* clean Si-Co-Si trilayer-terminated CoSi2(111), N atom (bonded to 2 C and Hf, and to Si of the surface; one of 3 alike) of intact adsorbed HfCp(NMe2)3, adsorbate coverage of 0.91 per nm²: r2SCAN+rVV10 N–C bond length 1.48 Å, N–Hf bond length 2.33 Å, distance from adsorbate N to the bonded surface Si atom 1.89 Å, vertical offset Δz from the highest non-H atom of the pre-adsorption surface 2.0 Å
* OH-terminated α-cristobalite SiO2(101), 4.9 single SiOH/nm², reaction O-Ru(C5H5)* + H2 → O-RuH* + CpH (co-reactant's ligand exchange; following O-H* + RuCp2 → O-Ru(C5H5)* + CpH; the grafted Ru is bonded to one O and one OH of the surface), in-plane supercell area 1.63 nm²: transition-state theory on ωB97M-V//r2SCAN+rVV10 (remark: r2SCAN+rVV10 missed its lab check on barriers; a spin crossing wasn't calculated; the products lie above the transition state) log10 of the gas-surface reaction rate in s⁻¹ per free site at a reactant gas pressure of 1 Torr and 100 °C -14.0, log10 of the gas-surface reaction rate in s⁻¹ per free site at a reactant gas pressure of 1 Torr and 200 °C -10.4, log10 of the gas-surface reaction rate in s⁻¹ per free site at a reactant gas pressure of 1 Torr and 300 °C -8.0, log10 of the gas-surface reaction rate in s⁻¹ per free site at a reactant gas pressure of 1 Torr and 400 °C -6.3, log10 k_ads→TS (k in s⁻¹) at 100 °C -8.8, log10 k_ads→TS (k in s⁻¹) at 200 °C -4.3
* the gas-phase dissociative electron attachment e⁻ + HfF2(NH2) → HfF(NH2) + F⁻: B2GP-PLYP-D3(BJ)//ωB97X-D3(BJ) (remark: not checked against measurements; the spin-orbit correction may lower a closed shell slightly too much) thermodynamic threshold energy at 0 K 3.38 eV
* Zr (space group P63/mmc), Si migration by the vacancy mechanism, on Zr's site, paired with a vacancy of Zr: PBEsol on r2SCAN geometries (remark: the same calculation in r2SCAN missed its lab check on differences between solutes) Q with thermal equilibrium vacancies 3.36 eV, activation energy of diffusion at a fixed vacancy concentration 1.18 eV
* amorphous mixed oxide of indium, gallium and zinc in the atomic proportions 2:1:3, In atom (bonded to 6 O; 3.05 Å from the defect) at interstitial H (charge -1; as H on metal; nearest metals Zn at 1.7 Å, In at 2.0 Å, Zn at 3.0 Å, In at 3.0 Å and Zn at 3.5 Å): r2SCAN meta-GGA (remark: not checked against measurements; a learned potential made the glass; usually not the lowest form at this charge; without the cell's charged background, about 0.2 eV higher per unit of positive charge; with the core hole its sign may differ) initial-state ΔBE(In 1s) vs. the In mean in the defect-free film -0.20 eV, change in the atom's initial-state In 1s binding energy on introducing the defect 0.04 eV
* gas-phase reaction Sr(C5Me5)2 + NH3 → Sr(C5Me5)(NH2) + C5Me5H: transition-state theory on ωB97M(2)//PBE0-D3(BJ) (remark: not checked against measurements; the saddle lies below the separated products; the barrier from the reactants' complex may be much higher) common logarithm of the pseudo-unimolecular rate constant in s⁻¹ at 200 °C with the co-reactant at 100 Pa -4.9, common logarithm of the pseudo-unimolecular rate constant in s⁻¹ at 300 °C with the co-reactant at 100 Pa -3.6, common logarithm of the pseudo-unimolecular rate constant in s⁻¹ at 400 °C with the co-reactant at 100 Pa -2.7
* chlorine at an asymmetric Σ75 (3 -4 0)/(2 -11 10) grain boundary with a misorientation of 52.2° in CsCl-type NiAl, lowest-energy structure located, 3.25 solutes per nm²: DFT (PBEsol) (remark: not checked against measurements; the solute changed the boundary's structure; a lower structure may exist) mean E_seg per solute atom (vs. most stable site in bulk NiAl, negative = bound) -5.17 eV
* gaseous C2HF⁻, doublet, anion of: fluoroacetylene: ωB97X-D3(BJ) (remark: the ion is at best metastable) Hirshfeld charge of the CH group -0.48 e, q_Hirshfeld of the C atom not bonded to H -0.32 e, F partial atomic charge (Hirshfeld) -0.20 e, Hirshfeld ρs(CH group) 0.43, Hirshfeld spin population of the carbon atom with no attached hydrogen 0.47, Hirshfeld spin population on the F atom 0.10
* gas-phase dissociative ionization e⁻ + BMe2F → BMe2 + F⁺ + 2 e⁻: CCSD(T)//ωB97X-D3(BJ) (remark: not checked against measurements) thermodynamic threshold energy at 0 K 24.63 eV
* NH-terminated TiN(111) (1 ML of NH on the sites of the next N layer), O atom (in ClMoO2; bonded to Mo; accepting 2 H bonds from N; one of 2 alike) of the adsorbed product of the step N-H* + MoO2Cl2 → N-MoO2Cl* + HCl, adsorbate coverage of 1.08 per nm²: r2SCAN ΔSCF on r2SCAN+rVV10 geometries (remark: its lab check passed, but had no case like this; an idealized termination; the product may have lower forms) O 1s core-level binding energy (CLBE, Fermi-level reference, aligned to one measured peak) 530.23 eV
* dissociative electron ionisation of an isolated CHF2CF2CH2F molecule into CHF2CF2CHF⁺, atomic hydrogen and 2 outgoing electrons, parent molecule: 1,1,2,2,3-pentafluoropropane: r2SCAN-D4//ωB97X-D3(BJ) thermodynamic threshold energy at 0 K 13.26 eV
* gaseous GaH3(OMe2): PBE0-D3(BJ) Ga-H bond distance, center to ligand 1.561 Å, Ga-O bond distance, center to ligand 2.146 Å, IAO atomic charge at the Ga centre 0.35 e, q_Bader(Ga), central atom 1.23 e
* diamond-cubic Ge (space group Fd-3m), fluorine–boron complex (F_i–B_Ge), most stable configuration of each charge state: DD-r2SCAN (remark: the pair may not be bound) V_rel (q = -2, EF = VBM) -13.3 Å^3, ΔV_rel (q = -2, EF = EC) -28.8 Å^3, minimum dE_f/dε over defect orientations for biaxial tensile strain in the (001) plane, q = -2, EF at the VBM 72 meV/%, largest (most positive) strain derivative of the formation energy among defect orientations, (001) biaxial tension, charge state -2, Fermi level at the valence band maximum 84 meV/%, strain derivative of the defect formation energy for uniaxial stress along [110] (tensile strain positive), charge state -2, EF at the VBM, minimum over defect orientations 32 meV/%, upper limit over orientations of the formation energy vs. tensile strain slope, uniaxial stress along [110], charge -2, Fermi energy at the valence band edge 41 meV/%
* the gas-phase reaction PH2Cl → PH + HCl: CCSD(T)//PBE0-D3(BJ) (remark: not checked against measurements) reaction enthalpy at 298 K 207.8 kJ mol⁻¹
* SiO2 on (110)-oriented Si0.75Ge0.25 strained to match the silicon lattice, Si atom (bonded to 4 O at 1.58 to 1.74 Å; 2.3 Å from the defect's centre; 2.4 Å into the amorphous SiO2 from the interface) at interstitial H (charge +1; 1.3 Å into the amorphous SiO2 from the interface) in a stack: HSE06 ΔSCF (remark: atoms' shifts narrowly missed their lab check; one small model of the interface; the frozen core made Si's shifts 12% too large in test molecules) Si 2p core-level shift relative to the same atom in the defect-free structure 1.30 eV
* β-phase Si3N4(0001) with surface group densities of 6.0 nm⁻² (NH2) and 6.0 nm⁻² (NH), reaction N-AlMeCl* + NH3 → N-AlCl(NH2)* + CH4 (co-reactant's ligand exchange; following N-H* + AlMe2Cl → N-AlMeCl* + CH4; the grafted Al is bonded to one N and two NH2 of the surface), in-plane supercell area 1.50 nm²: r2SCAN+rVV10 (remark: this method missed its lab check on barriers) ΔE‡ (from the adsorbed state) 1.41 eV, ΔETS with reactants at infinite separation as reference 1.02 eV, Ea,rev (from an intermediate) 2.54 eV
* H-covered fcc Ir(111) with one adatom in each (1×1) surface unit cell in an ordered array, (1×1) slab: r2SCAN meta-GGA (remark: not checked against measurements; the layer's order was imposed; the layer has no moiré or disorder to scatter from) interband reflection fraction for electrons 0.44
* product complex of the gas-phase reaction Ti(N(CH3)2)4 + C6H5OH → Ti(OC6H5)(N(CH3)2)3 + HN(CH3)2, singlet; second reactant: a molecular model of a phenolic hydroxyl; surface modeled: an oxidised carbon mask, or a resist: r2SCAN-D4//ωB97X-D3(BJ) (remark: not checked against measurements) H(298 K) − ΣH(free reactants, 298 K) -116.5 kJ mol⁻¹
* Rh (space group Fm-3m), [010] step on the (100) surface, no reconstruction, monolayer-high, from the (401) vicinal surface with 7.5 Å wide terraces: DFT (PBEsol) (remark: the same calculation in r2SCAN+rVV10 missed its lab check) E_step per period along the step 466 meV, E_step per unit length 123.6 meV/Å
* Al self-diffusion in bulk fcc Al: r2SCAN meta-GGA (remark: this method missed its lab check) migration barrier of the Al vacancy 0.77 eV, migration barrier of the Al self-interstitial 0.14 eV
* reaction of the F⁻ anion with SiF3–OSi(OH)3 (model compound for SiO2) that cleaves the Si–O linkage in water, 3 additional explicit water molecules, 1 M etchant, associative mechanism: B3LYP-D4/C-PCM (remark: this method missed its lab check) Gibbs free energy increase at 25 °C between the two points that define the ωB97M-V barrier 44.6 kJ mol⁻¹
* RuSi (space group Pm-3m), bound F–vacancy pair, with the vacancy on the Ru site,: RPBE on rescaled r2SCAN geometries (remark: not checked against measurements) log₁₀ cv for 50% F trapping at 100 °C (cv in vacancies per host atom) -38.7, log₁₀ cv for 50% F trapping at 400 °C (cv in vacancies per host atom) -22.1, log₁₀ cv for 50% F trapping at 800 °C (cv in vacancies per host atom) -14.4
* TaAl3 (space group I4/mmm), D022 structure, in tension along [110], other stresses relaxed: r2SCAN meta-GGA relative change in volume ΔV/V0 under 1% tensile strain 0.7 %, relative change in volume ΔV/V0 under 2.5% tensile strain 1.8 %, relative change in volume ΔV/V0 under 5% tensile strain 3.6 %, relative change in volume ΔV/V0 under 7.5% tensile strain 5.4 %, relative change in volume ΔV/V0 under 10% tensile strain 7.1 %, relative change in volume ΔV/V0 under 12.5% tensile strain 8.8 %
* reaction Ru(C2H5)Cp(CO)2* → Ru(CH3CH)Cp(CO)2* + H* on Ru(0001) precovered with 7.5 H per nm², slab cell with a surface area of 1.59 nm²: harmonic transition-state theory on rev-vdW-DF2 (remark: this method missed its lab check on clean surfaces' barriers; may be too fast, as any rise to the separated fragments isn't counted) log10 k_fwd (s⁻¹) at 200 °C 11.8, log10 k_fwd (s⁻¹) at 300 °C 12.0, log10 k_fwd (s⁻¹) at 400 °C 12.2, log10 of the reactive sticking coefficient at 300 °C, neglecting site blocking by the layer 0.0